Crystal  Symmetry  Case  Functional  Remark  Highest-frequency Γ mode without LO–TO splitting [cm⁻¹]
tetragonal YSc<sub>2</sub>InN<sub>4</sub>  P4/mmm, tetragonal  -1% (001) biaxial strain  DFT (PBEsol)  without LO-TO splitting  542
rhombohedral SrPbS<sub>2</sub>  R-3m, rhombohedral  -  DFT-LDA  without LO-TO splitting  249
tetragonal ordered Hf<sub>0.5</sub>Zr<sub>1.5</sub>Pd  P4mm, tetragonal  -  HSE06 hybrid DFT  without LO-TO splitting  230
orthorhombic Ce<sub>2</sub>Ru<sub>2</sub>Zn  Immm, orthorhombic  in the unit cell of La<sub>2</sub>Ru<sub>2</sub>Zn  DFT (PBEsol)  without LO-TO splitting  231
cubic IrAg<sub>7</sub>  Fm-3m, cubic  -1.5% (001) biaxial strain  CHGNet 0.3.0 (machine-learned potential)  without LO-TO splitting  174
rhombohedral SrCaBi<sub>2</sub>O<sub>6</sub>  R3, rhombohedral  -  r2SCAN meta-GGA  without LO-TO splitting  612
monoclinic SrAs<sub>3</sub>  C2/m, monoclinic  -  r2SCAN meta-GGA  without LO-TO splitting  249
monoclinic In<sub>2</sub>SbGaAlAs<sub>5</sub>  Cm, monoclinic  -  DFT (PBEsol)  without LO-TO splitting  342